First-principles data

Compound, Space group, System, Theory, Result
orthorhombic Cd₂LaRh, Cmcm, +3% strain applied along the [010] axis, DFT-r2SCAN, largest Rh–ligand distance in the first coordination shell 3.279 angstrom; mean transverse normal strain -0.701 %
MgRh6Pt, C2/m, at 5 GPa, DFT-r2SCAN, largest Rh–ligand distance in the first coordination shell 2.738 angstrom; ΔV/V -1.996 %
Rh5Cu2, Immm, -1.2% uniaxial strain along [001], DFT-r2SCAN, largest Rh–ligand distance in the first coordination shell 2.686 angstrom; mean transverse normal strain 0.389 %
orthorhombic Pt₄Rh₃, Immm, +2.4% strain applied along the [001] axis, DFT-r2SCAN, largest Rh–ligand distance in the first coordination shell 2.874 angstrom; mean transverse normal strain -0.835 %
RuRhCo6, Pmm2, -, DFT-PBEsol, largest Rh–ligand distance in the first coordination shell 2.555 angstrom
orthorhombic BaH₅RhSr, Imm2, -, DFT-HSE06, largest Rh–ligand distance in the first coordination shell 1.808 angstrom
monoclinic Rh₇Sn₃, C2/m, at 6 gigapascals, DFT-r2SCAN, largest Rh–ligand distance in the first coordination shell 2.897 angstrom; ΔV/V -2.659 %
orthorhombic Al₆Co₄NiRh, Imm2, -, DFT-PBEsol, largest Rh–ligand distance in the first coordination shell 2.868 angstrom
orthorhombic AlCu₂Rh, Pmm2, biaxially strained by -2% in the (001) plane, DFT-r2SCAN, largest Rh–ligand distance in the first coordination shell 2.768 angstrom; (001) out-of-plane strain 1.986 %
orthorhombic MoRh₈Ta, Cmmm, biaxially strained by +1% in the (001) plane, DFT-r2SCAN, largest Rh–ligand distance in the first coordination shell 2.774 angstrom; (001) out-of-plane strain -1.109 %
orthorhombic Mo₂NiRh, Pmmn, biaxially strained by +2.25% in the (001) plane, DFT-r2SCAN, largest Rh–ligand distance in the first coordination shell 2.792 angstrom; (001) out-of-plane strain -1.729 %
monoclinic Ni₇Rh₃, C2/m, biaxially strained by +2% in the (100) plane, DFT-PBEsol, largest Rh–ligand distance in the first coordination shell 2.618 angstrom; (100) out-of-plane strain -1.304 %
HfTiRh6In4, Amm2, +2% biaxial strain in the (001) plane, DFT-r2SCAN, largest Rh–ligand distance in the first coordination shell 3.520 angstrom; (001) out-of-plane strain -2.170 %